Simulation summary

Formula  Space group  Functional  Result
ZrFeNiSi2  I-4m2  r2SCAN  elastic constant C33 339.2 GPa; elastic constant C44 120.9 GPa; Poisson's ratio (Hill average) 0.249; longitudinal speed of sound in a polycrystal 7.342 km/s; transverse speed of sound in a polycrystal 4.246 km/s; elastic Debye temperature 589.6 K
ScZn2Ga  P4/mmm  PBEsol  elastic constant C33 135.8 GPa; elastic constant C44 65.89 GPa; Poisson's ratio (Hill average) 0.261
TaMoSi2C4  P3m1  PBEsol  elastic constant C33 468.3 GPa; elastic constant C44 39.97 GPa; Poisson's ratio (Hill average) 0.337; longitudinal speed of sound in a polycrystal 6.994 km/s; transverse speed of sound in a polycrystal 3.468 km/s; elastic Debye temperature 510.4 K
BaCaBi  P4/nmm  PBEsol  elastic constant C33 51.07 GPa; elastic constant C44 3.09 GPa; Poisson's ratio (Hill average) 0.356; longitudinal speed of sound in a polycrystal 2.619 km/s; transverse speed of sound in a polycrystal 1.240 km/s; elastic Debye temperature 124.0 K
Sc2GeO5  I4_1/amd  PBEsol  elastic constant C33 189.5 GPa; elastic constant C44 77.36 GPa; highest zone-centre vibration of the computed cell 859.8 cm⁻¹; Poisson's ratio (Hill average) 0.291; longitudinal speed of sound in a polycrystal 8.274 km/s; transverse speed of sound in a polycrystal 4.490 km/s
ScPt4Al3  R-3m  PBEsol  elastic constant C33 141.1 GPa; elastic constant C44 61.81 GPa; Poisson's ratio (Hill average) 0.335; longitudinal speed of sound in a polycrystal 4.339 km/s; transverse speed of sound in a polycrystal 2.162 km/s; elastic Debye temperature 290.5 K
Cs4BeAs2  R-3m  LDA  elastic constant C33 36.95 GPa; elastic constant C44 5.11 GPa; highest zone-centre vibration of the computed cell 795.0 cm⁻¹; Poisson's ratio (Hill average) 0.318; longitudinal speed of sound in a polycrystal 2.482 km/s; transverse speed of sound in a polycrystal 1.283 km/s
MoIr6Ga  P4/mmm  PBEsol  elastic constant C33 534.8 GPa; elastic constant C44 238.0 GPa; highest zone-centre vibration of the computed cell 204.2 cm⁻¹; Poisson's ratio (Hill average) 0.276; longitudinal speed of sound in a polycrystal 5.421 km/s; transverse speed of sound in a polycrystal 3.016 km/s
V4Mo3  R-3m  PBEsol  elastic constant C33 304.7 GPa; elastic constant C44 95.27 GPa; Poisson's ratio (Hill average) 0.366; longitudinal speed of sound in a polycrystal 6.218 km/s; transverse speed of sound in a polycrystal 2.861 km/s; elastic Debye temperature 399.4 K
HfAgZn  P-62m  r2SCAN  elastic constant C33 124.2 GPa; elastic constant C44 48.00 GPa; Poisson's ratio (Hill average) 0.338; longitudinal speed of sound in a polycrystal 3.958 km/s; transverse speed of sound in a polycrystal 1.957 km/s; elastic Debye temperature 252.1 K
Cs4TlCl5  I4  PBEsol  elastic constant C33 30.08 GPa; elastic constant C44 3.53 GPa; Poisson's ratio (Hill average) 0.308; longitudinal speed of sound in a polycrystal 2.456 km/s; transverse speed of sound in a polycrystal 1.294 km/s; elastic Debye temperature 126.8 K
Pt2Si  I4/mmm  HSE06  elastic constant C33 292.8 GPa; elastic constant C44 68.70 GPa; Poisson's ratio (Hill average) 0.340; longitudinal speed of sound in a polycrystal 4.750 km/s; transverse speed of sound in a polycrystal 2.340 km/s; elastic Debye temperature 315.0 K